According to r²SCAN, an O atom (bonded to 3 In; 3.01 Å from the defect) at an O vacancy holding one H (charge +1; as H on metal; the missing O was bonded to 3 Ga; nearest metals Ga at 1.6 Å, Ga at 2.8 Å, Ga at 2.9 Å, In at 3.1 Å and Ga at 3.5 Å) in amorphous ternary oxide containing indium and gallium in a mole ratio of 1 to 2 (remark: such values missed their lab check; a learned potential made the glass) has a ¹⁷O QCC (C_Q) of 5.70 MHz and an EFG asymmetry parameter η of 0.59.